r2SCAN meta-GGA gives a lithium atom occupying a palladium lattice site (LiPd) (site 1 of 3) in ZnPd8Mg2 (P4/mmm, #123) (1 in every 32 substituted) a D(E) averaged from about 0.4 eV below to about 0.4 eV above E_F of 0.602 states/eV per atom.
AM05 predicts that neutral boron at an interstitial site (B_i) in Ir9HfSc2 (P4/mmm, #123) (24 atoms/cell) has a D(E) averaged from about 0.4 eV below to about 0.4 eV above E_F of 0.757 states/eV per atom.
DFT (PBEsol) predicts that a neutral In vacancy in Ti3Ir4In (P4/mmm) (32-atom cell) has a D(E) averaged from about 0.4 eV below to about 0.4 eV above E_F of 0.611 states/eV per atom.
HSE12 predicts that W6ZrB7 (P-1, #2) (closely spaced dopants) has a D(E) averaged from about 0.4 eV below to about 0.4 eV above E_F of 0.277 states/eV per atom.
MS-B86bl predicts that Sn3AuPt4Ca2 (P-4m2, #115) has a D(E) averaged from about 0.4 eV below to about 0.4 eV above E_F of 0.419 states/eV per atom.
AM05 predicts that neutral interstitial rhodium (Rh_i) in Zn2RhLa6 (P-62m, #189) (27 atoms/cell) has a D(E) averaged from about 0.4 eV below to about 0.4 eV above E_F of 1.204 states/eV per atom.
r2SCAN meta-GGA gives an iridium atom occupying a ruthenium lattice site (IrRu) in Ni7Ru (Fm-3m, #225) (1 in every 4 substituted) a D(E) averaged from about 0.4 eV below to about 0.4 eV above E_F of 1.111 states/eV per atom, a spin polarization ratio near the Fermi energy of -64.89 %, a cell spin magnetic moment of 27.98 μB and a maximum local spin moment of 1.538 μB.
optPBE-vdW predicts that Al12Co (Im-3, #204) has a D(E) averaged from about 0.4 eV below to about 0.4 eV above E_F of 0.393 states/eV per atom.
HSEsol gives a neutral Mn vacancy in YMn2B2 (I4/mmm) (25-atom cell) a D(E) averaged from about 0.4 eV below to about 0.4 eV above E_F of 0.297 states/eV per atom, a spin polarization ratio near the Fermi energy of 3.70 %, a cell spin magnetic moment of 20.14 μB and a maximum local spin moment of 3.014 μB.
vdW-DF2 predicts that a neutral palladium-on-magnesium antisite (PdMg) (site 1 of 3) in Pd3Mg2Sb (P-3m1, #164) (36 atoms/cell) has a D(E) averaged from about 0.4 eV below to about 0.4 eV above E_F of 0.363 states/eV per atom.
OFR2 predicts that Ni substituting for Pd in Hf2PdCu2 (P4/mbm) (1 in 6) has a D(E) averaged from about 0.4 eV below to about 0.4 eV above E_F of 0.767 states/eV per atom.
HSE06+D3(BJ) predicts that InSb4Te7 (P-3m1, #164) has a D(E) averaged from about 0.4 eV below to about 0.4 eV above E_F of 0.204 states/eV per atom.